Q: What does r2SCAN give for Ir6 La1 Si6 Sr2 (space group Fmmm)?
A: The average distance from La to its 16 nearest neighbors is 3.268 angstrom.